First-principles data

Calculations on CaPt7Sb2P2 [I4/mmm] with r2SCAN meta-GGA (remark: metallic, and in good metals electrons carry most of the heat) yield a Pugh's ductility index (B/G) of 2.84, a longitudinal acoustic velocity of 4.09 km/s, a transverse sound velocity of 2.00 km/s, a mean acoustic wave velocity of 2.25 km/s, a Debye temp. of 252 K and a minimum lattice thermal conductivity of 0.64 W m⁻¹ K⁻¹.